First-principles data

GGA-PBEsol predicts that orthorhombic NiCoRuSi6 (space group Imm2) has a formation energy of -0.48 eV per atom.
GGA-PBEsol gives tetragonal VCoSr2O6 (space group P4/mmm) a formation energy of -2.41 eV per atom.